Computed values

gaseous IrOCl4, name: tetrachlorooxoiridium by ωB97X-D3(BJ) -> largest Cl–Ir–O bond angle 116 deg